Simulation summary

1. Ru in place of one Co atom 3.8 Å below the Co/Si-terminated CoSi2(110) surface: rev-vdW-DF2 Ru z-coordinate relative to the top atoms of the clean slab (positive towards vacuum) -3.80 Å, deviation of the ruthenium atom from the regular lattice position 0.01 Å, shortest d(Ru–Si) 2.41 Å, Ru Bader charge -1.53 e, maximum relaxation distance of any host atom 0.12 Å
2. Ru in place of one Si atom 3.0 Å below the Co/Si-terminated CoSi(100) surface: rev-vdW-DF2 Ru z-coordinate relative to the top atoms of the clean slab (positive towards vacuum) -2.96 Å, deviation of the ruthenium atom from the regular lattice position 0.05 Å, shortest d(Ru–Co) 2.46 Å, shortest d(Ru–Si) 2.56 Å, Ru Bader charge -0.23 e, maximum relaxation distance of any host atom 0.28 Å
3. single Ru dopant replacing a host atom 2.2 Å under the Nb(110) surface: rev-vdW-DF2 Ru z-coordinate relative to the top atoms of the clean slab (positive towards vacuum) -2.27 Å, deviation of the ruthenium atom from the regular lattice position 0.03 Å, shortest d(Ru–Nb) 2.71 Å, Ru Bader charge -1.19 e, maximum relaxation distance of any host atom 0.10 Å
4. ruthenium incorporated at one Si lattice site 0.4 Å beneath the NbSi2(10-12) surface (Si-terminated): rev-vdW-DF2 Ru z-coordinate relative to the top atoms of the clean slab (positive towards vacuum) -0.25 Å, deviation of the ruthenium atom from the regular lattice position 0.26 Å, shortest d(Ru–Si) 2.48 Å, shortest d(Ru–Nb) 2.57 Å, Ru Bader charge -0.72 e, maximum relaxation distance of any host atom 0.60 Å